First-principles data

amorphous Si75La11Mg8K6 oxide
functional: r²SCAN+rVV10
remark: a learned potential made the glass
density: 2.905 g/cm³
Young's modulus: 70.2 GPa
mean coordination of the cations: 4.56
mean bond length: 1.932 Å
formation energy: -3.05 eV/atom

amorphous Si80Ca20 oxynitride with 44% N
functional: DFT-r2SCAN
remark: a learned potential made the glass
static dielectric constant: 7.95

amorphous In94Ge6 oxide
functional: r²SCAN+rVV10
remark: a learned potential made the glass
density: 6.810 g/cm³
Young's modulus: 106 GPa
mean coordination of the cations: 5.60
mean bond length: 2.146 Å
formation energy: -1.78 eV/atom

amorphous Hf59Al41 oxynitride with 17% N
functional: r²SCAN with HSE06's shift
remark: a learned potential made the glass
computed Tauc gap: 4.40 eV
refractive index at 633 nm: 2.067

amorphous Co<sub>70</sub>Ta<sub>18</sub>Zr<sub>12</sub>
functional: DFT-r2SCAN
remark: a learned potential made the glass
density: 10.53 g/cm³
mean coordination: 12.3
mean bond length: 2.668 Å
formation energy: -0.00442 eV/atom

amorphous Ta<sub>0.7</sub>La<sub>0.15</sub>Sc<sub>0.15</sub>O<sub>2.2</sub>
functional: DFT-r2SCAN
remark: a learned potential made the glass
static dielectric constant: 17.6

amorphous Fe60B22Ge10Hf8
functional: DFT-r2SCAN
remark: a learned potential made the glass
density: 8.321 g/cm³
mean coordination: 11.7
mean bond length: 2.515 Å
formation energy: -0.0451 eV/atom

amorphous 28.2In2O3·47.4ZnO·24.4SnO2
functional: DFT-r2SCAN
remark: a learned potential made the glass
static dielectric constant: 14.9

amorphous Si<sub>0.77</sub>B<sub>0.1</sub>Al<sub>0.08</sub>Mg<sub>0.05</sub>O<sub>1.86</sub>
functional: r²SCAN with HSE06's shift
remark: a learned potential made the glass
computed Tauc gap: 7.34 eV
refractive index at 633 nm: 1.489

amorphous Zn63Sn22In15 oxide
functional: DFT-r2SCAN
remark: a learned potential made the glass
static dielectric constant: 13.3

amorphous Al<sub>0.36</sub>Zr<sub>0.29</sub>Hf<sub>0.18</sub>Si<sub>0.17</sub>O<sub>1.82</sub>
functional: DFT-r2SCAN
remark: a learned potential made the glass
static dielectric constant: 12.4

amorphous Sn<sub>0.28</sub>Ga<sub>0.27</sub>In<sub>0.27</sub>Zn<sub>0.18</sub>O<sub>1.55</sub>
functional: r²SCAN with HSE06's shift
remark: a learned potential made the glass
refractive index at 633 nm: 2.045

amorphous Si<sub>0.85</sub>N<sub>0.15</sub> (2.255 g/cm3)
functional: r²SCAN+rVV10
remark: a learned potential made the glass
Young's modulus: 119 GPa
mean coordination: 3.80
mean bond length: 2.247 Å
formation energy: 0.0113 eV/atom
pressure: -4.2 GPa

amorphous Ta<sub>0.5</sub>Zr<sub>0.5</sub>O<sub>2.25</sub>
functional: r²SCAN with HSE06's shift
remark: a learned potential made the glass
computed Tauc gap: 4.81 eV
refractive index at 633 nm: 2.170

amorphous Sb59As9Se32
functional: r²SCAN+rVV10
remark: a learned potential made the glass
density: 5.684 g/cm³
Young's modulus: 26.2 GPa
mean coordination: 2.80
mean bond length: 2.748 Å
formation energy: -0.0260 eV/atom

amorphous As<sub>6</sub>Ge<sub>5</sub>Se<sub>79</sub>Te<sub>10</sub>
functional: r²SCAN with HSE06's shift
remark: a learned potential made the glass; this method failed a lab check: Tauc gap, between like materials
computed Tauc gap: 1.29 eV